Compound & Space group & Functional & V/N [Å^3/atom] \\
\hline
Ba$_3$FeNb$_2$O$_9$ & P$\bar{3}$m1, #164 & r²SCAN+U & 13.9 \\
ZnSnSbP & I2$_1$2$_1$2$_1$, #24 & r²SCAN+rVV10 & 26.5 \\